{"compound": "GaAlPSb", "space_group": "P-4m2", "system": "at 3 GPa", "method": "PET-MAD-S 1.6+D3(BJ) (machine-learned potential)", "lattice thermal conductivity at 300 K, averaged over x, y and z [W/(m·K)]": 23.15, "lattice thermal conductivity κ⊥ (normal to c) at 300 K [W/(m·K)]": 26.14, "c-axis component of the lattice thermal conductivity tensor at 300 K [W/(m·K)]": 17.17, "directionally averaged lattice thermal conductivity at 300 K without isotope scattering [W/(m·K)]": 23.73}
{"compound": "tetragonal Hg₄MgTe₅", "space_group": "I4̄m2", "method": "r2SCAN", "remark": "doubtful", "lattice thermal conductivity at 300 K, averaged over x, y and z [W/(m·K)]": 0.801, "lattice thermal conductivity κ⊥ (normal to c) at 300 K [W/(m·K)]": 0.899, "directionally averaged lattice thermal conductivity at 300 K without isotope scattering [W/(m·K)]": 0.805}
{"compound": "ZnSe (zinc selenide)", "system": "uniaxial strain ∥ [111]: +1.5%", "method": "r2SCAN", "lattice thermal conductivity at 300 K, averaged over x, y and z [W/(m·K)]": 17.55, "lattice thermal conductivity κ⊥ (normal to c) at 300 K [W/(m·K)]": 17.65, "c-axis component of the lattice thermal conductivity tensor at 300 K [W/(m·K)]": 17.33, "directionally averaged lattice thermal conductivity at 300 K without isotope scattering [W/(m·K)]": 18.64, "observed": "unstrained ZnSe (F-43m): thermal conductivity 18 W/(m K) (300 K, CVD material), thermal conductivity 18 W/(m K) (polycrystal, CVD)"}
{"compound": "cubic GaAl₃Sb₄", "space_group": "P4̄3m", "method": "PET-OMat-S (machine-learned potential)", "lattice thermal conductivity at 300 K, averaged over x, y and z [W/(m·K)]": 28.87, "directionally averaged lattice thermal conductivity at 300 K without isotope scattering [W/(m·K)]": 29.32}
{"compound": "tetragonal Al₂BP₃", "space_group": "I4̄m2", "system": "+6.75% shear, axes [001] and [110]", "method": "PET-OMat-S (machine-learned potential)", "lattice thermal conductivity at 300 K, averaged over x, y and z [W/(m·K)]": 35.53, "lattice thermal conductivity κ⊥ (normal to c) at 300 K [W/(m·K)]": 38.90, "directionally averaged lattice thermal conductivity at 300 K without isotope scattering [W/(m·K)]": 35.77}
{"compound": "1T-zirconium disulfide", "space_group": "P3̄m1", "method": "PET-OMat-S+D3(BJ) (machine-learned potential)", "lattice thermal conductivity at 300 K, averaged over x, y and z [W/(m·K)]": 10.88, "lattice thermal conductivity κ⊥ (normal to c) at 300 K [W/(m·K)]": 14.53, "c-axis component of the lattice thermal conductivity tensor at 300 K [W/(m·K)]": 3.580, "directionally averaged lattice thermal conductivity at 300 K without isotope scattering [W/(m·K)]": 11.07, "observed": "thermal conductivity 2.22 W/(m K)"}
{"compound": "LiNbO3-type zinc metagermanate", "method": "PET-OMAD-S+D3(BJ) (machine-learned potential)", "lattice thermal conductivity at 300 K, averaged over x, y and z [W/(m·K)]": 10.07, "lattice thermal conductivity κ⊥ (normal to c) at 300 K [W/(m·K)]": 9.865, "c-axis component of the lattice thermal conductivity tensor at 300 K [W/(m·K)]": 10.47, "directionally averaged lattice thermal conductivity at 300 K without isotope scattering [W/(m·K)]": 10.26}
{"compound": "orthorhombic AgAsS", "space_group": "Pnma", "method": "PET-OMAD-S (machine-learned potential)", "lattice thermal conductivity at 300 K, averaged over x, y and z [W/(m·K)]": 0.899, "directionally averaged lattice thermal conductivity at 300 K without isotope scattering [W/(m·K)]": 0.901}
{"compound": "MgZn2S3", "space_group": "P3m1", "system": "at 1 GPa", "method": "PET-OMAD-S (machine-learned potential)", "lattice thermal conductivity at 300 K, averaged over x, y and z [W/(m·K)]": 17.48, "lattice thermal conductivity κ⊥ (normal to c) at 300 K [W/(m·K)]": 19.22, "c-axis component of the lattice thermal conductivity tensor at 300 K [W/(m·K)]": 14.00, "directionally averaged lattice thermal conductivity at 300 K without isotope scattering [W/(m·K)]": 18.28}
{"compound": "wurtzite ZnS", "space_group": "P63mc", "system": "+2.25% shear strain between [0001] and [11-20]", "method": "PET-OMat-S (machine-learned potential)", "lattice thermal conductivity at 300 K, averaged over x, y and z [W/(m·K)]": 31.78, "lattice thermal conductivity κ⊥ (normal to c) at 300 K [W/(m·K)]": 31.64, "c-axis component of the lattice thermal conductivity tensor at 300 K [W/(m·K)]": 32.06, "directionally averaged lattice thermal conductivity at 300 K without isotope scattering [W/(m·K)]": 34.74, "observed": "unstrained ZnS (phase not stated): thermal conductivity 0.27 W/(cm K) (300 K, pulse method); unstrained ZnS (wurtzite, P63mc): thermal conductivity 27 W/(m K) (in the basal plane); unstrained ZnS (zincblende, F-43m): thermal conductivity 0.264 W/(cm K) (273 K)"}
{"compound": "NaMg2AlTe4", "space_group": "I-42m", "method": "r2SCAN", "lattice thermal conductivity at 300 K, averaged over x, y and z [W/(m·K)]": 3.154, "lattice thermal conductivity κ⊥ (normal to c) at 300 K [W/(m·K)]": 3.149, "c-axis component of the lattice thermal conductivity tensor at 300 K [W/(m·K)]": 3.164, "directionally averaged lattice thermal conductivity at 300 K without isotope scattering [W/(m·K)]": 3.223}
{"compound": "hexagonal ZnNaAs", "space_group": "P6₃/mmc", "method": "PBEsol", "remark": "doubtful: two programs disagree under PBEsol", "lattice thermal conductivity at 300 K, averaged over x, y and z [W/(m·K)]": 2.191, "lattice thermal conductivity κ⊥ (normal to c) at 300 K [W/(m·K)]": 2.955, "c-axis component of the lattice thermal conductivity tensor at 300 K [W/(m·K)]": 0.663, "directionally averaged lattice thermal conductivity at 300 K without isotope scattering [W/(m·K)]": 2.209}
{"compound": "Hg4SSe2Te", "space_group": "P-4m2", "method": "PBEsol", "remark": "doubtful: two programs disagree under PBEsol", "lattice thermal conductivity at 300 K, averaged over x, y and z [W/(m·K)]": 0.749, "lattice thermal conductivity κ⊥ (normal to c) at 300 K [W/(m·K)]": 0.825, "c-axis component of the lattice thermal conductivity tensor at 300 K [W/(m·K)]": 0.598}
{"compound": "TaIrSi", "space_group": "F-43m", "system": "-2.25% biaxial strain in the (001) plane", "method": "PET-MAD-S 1.6 (machine-learned potential)", "lattice thermal conductivity at 300 K, averaged over x, y and z [W/(m·K)]": 53.13, "lattice thermal conductivity κ⊥ (normal to c) at 300 K [W/(m·K)]": 51.73, "c-axis component of the lattice thermal conductivity tensor at 300 K [W/(m·K)]": 55.94, "directionally averaged lattice thermal conductivity at 300 K without isotope scattering [W/(m·K)]": 53.77}
{"compound": "MgCd3O4", "space_group": "P-43m", "method": "PET-OMAD-S (machine-learned potential)", "lattice thermal conductivity at 300 K, averaged over x, y and z [W/(m·K)]": 9.366, "directionally averaged lattice thermal conductivity at 300 K without isotope scattering [W/(m·K)]": 9.706}
{"compound": "rock-salt gallium nitride", "system": "uniaxial strain ∥ [001]: +2%", "method": "PET-MAD-S 1.6 (machine-learned potential)", "lattice thermal conductivity at 300 K, averaged over x, y and z [W/(m·K)]": 9.361, "lattice thermal conductivity κ⊥ (normal to c) at 300 K [W/(m·K)]": 9.501, "c-axis component of the lattice thermal conductivity tensor at 300 K [W/(m·K)]": 9.080, "directionally averaged lattice thermal conductivity at 300 K without isotope scattering [W/(m·K)]": 9.403, "observed": "GaN (P63mc): thermal conductivity 2.2 W/(cm K) (n-type), thermal conductivity 2 W/(cm K) (single crystal, 1e+18 carriers per cm³, in the basal plane, 298 K, n-type, laser flash), thermal conductivity 2 W/(cm K) (single crystal, 1e+18 carriers per cm³, along c, 298 K, n-type, laser flash)"}